{"compound": "LaGdAu", "space_group": "I4mm", "method": "r2SCAN meta-GGA", "maximum on-site magnetic moment [Bohr magnetons]": 7.36, "magnetisation μ0M [T]": 1.17, "abs((N_↑ − N_↓)/(N_↑ + N_↓)) at EF [%]": 17, "energy of the lowest non-ferromagnetic order relative to the ferromagnetic state [meV per magnetic atom]": 42}
{"compound": "Fe9 Si4 Ti3", "space_group": "P4/mmm", "method": "r2SCAN meta-GGA", "maximum on-site magnetic moment [Bohr magnetons]": 2.88, "magnetisation μ0M [T]": 0.26, "abs((N_↑ − N_↓)/(N_↑ + N_↓)) at EF [%]": 91, "energy of the lowest non-ferromagnetic order relative to the ferromagnetic state [meV per magnetic atom]": 10}
{"compound": "Cr1 Ge3 Pr1", "space_group": "P6_3/mmc", "method": "GGA-PBE", "remark": "4f moments left out", "maximum on-site magnetic moment [Bohr magnetons]": 1.55, "magnetisation μ0M [T]": 0.17, "abs((N_↑ − N_↓)/(N_↑ + N_↓)) at EF [%]": 45, "energy of the lowest non-ferromagnetic order relative to the ferromagnetic state [meV per magnetic atom]": 14}
{"compound": "molybdenum trichloride (MoCl3)", "space_group": "Pmmn", "method": "r²SCAN+rVV10", "maximum on-site magnetic moment [Bohr magnetons]": 1.75, "magnetisation μ0M [T]": 0.00}